Simulation summary

Within r2SCAN, cubic C [#227] (under equibiaxial tensile strain in the (110) plane, relaxed along the normal) is found to have a length of the most stretched C–C bond at 0% biaxial strain of 1.541 Å, a length of the most stretched C–C bond at 0.8% biaxial strain of 1.553 Å, a length of the most stretched C–C bond at 2% biaxial strain of 1.572 Å, a length of the most stretched C–C bond at 4% biaxial strain of 1.604 Å, a length of the most stretched C–C bond at 6% biaxial strain of 1.638 Å and a length of the most stretched C–C bond at 8% biaxial strain of 1.673 Å.